Calculated properties

* ZrHfSr2O6 [I4/m]: DFT-r2SCAN calculated smallest direct gap 4.530 eV
* Li [Fm-3m]: DFT-PBE density of states within about 0.4 eV of the Fermi level 0.476 states/eV per atom
* ReSnS2Te2 [Pmn21]: LAK (remark: doubtful: it includes the strain energy of another functional's geometry) formation energy -0.06 eV/atom
* MgGeN2 [P3m1]: DFT-PBEsol lowest optical phonon at the zone centre (negative if imaginary) 153.9 cm⁻¹